First-principles data

amorphous SiO2 with a methylated surface, used as a model of SiOCH, having 2.8 Si-CH3 and 1.4 OH per square nanometer, reaction [C5H8O2]H* + RuO4 → [C5H8O2]ORuO2(OH)* at a full inhibitor layer of pivalic acid (bound by tBuCOOH + OH* → C5H9O2* + H2O; 0.7 per nm²), 10 Pa gas pressure, 1.45 nm² cell by transition-state theory on HSE06-D3(BJ)//r²SCAN+rVV10 (remark: not checked against measurements; one patch of a glass that a learned potential made; the slab may have a lower form; with estimated vibrations) → common logarithm of the net per-site reaction rate in s⁻¹ at 150 °C, competition from other reactions ignored -5.6, common logarithm of the net per-site reaction rate in s⁻¹ at 250 °C, competition from other reactions ignored -4.5, common logarithm of the net per-site reaction rate in s⁻¹ at 350 °C, competition from other reactions ignored -3.7